We ran DD-PBE0 on HSE06 geometries on substitutional Fe on the Ga site complexed with substitutional P on the N site in GaN (charge +1, spin 2, about C3v symmetry, nucleus: Ga with 4 N at 1.94 to 1.96 Å, 3.24 Å from the atom with the most spin, mean of 6 alike) (remark: may be spin-contaminated) and found that its ⁶⁹Ga quadrupolar coupling constant C_Q is -6.02 MHz and its net unpaired spin inside the atomic Voronoi polyhedron is 0.011 electrons.